formula	symmetry	case	theory	result
Zr	P63/mmc	Cu on Zr's site	DFT-r2SCAN	Cu magnetic moment 0.0 μB; Ω$_{rel}$ -13.1 Å^3; shortest Cu-Zr interatomic distance 3.10 angstrom
TaB$_{2}$	P6/mmm, hexagonal	copper diffusing interstitially	DFT-r2SCAN	magnetic moment of Cu in the lowest-energy state 0.0 μB; ΔV$_{rel}$ (ground state) 18.7 Å^3; nearest copper-boron separation in the lowest-energy state 1.94 angstrom
Ti$_{2}$AlN	P6$_{3}$/mmc, hexagonal	copper diffusion by exchange with a vacancy, on Al's site, paired with a vacancy of Al	DFT-r2SCAN	magnetic moment of Cu at the transition state 0.0 μB; transition-state relaxation volume 0.9 Å^3; minimum Cu-Ti distance at the transition state 2.79 angstrom; minimum Cu-Al distance at the transition state 2.81 angstrom
Ta$_{2}$C	P$\bar{3}$m1, trigonal	copper diffusion by exchange with a vacancy, on Ta's site, paired with a vacancy of Ta	DFT-r2SCAN	magnetic moment of Cu in the lowest-energy state 0.0 μB; ΔV$_{rel}$ (ground state) -4.5 Å^3; nearest copper-carbon separation in the lowest-energy state 2.15 angstrom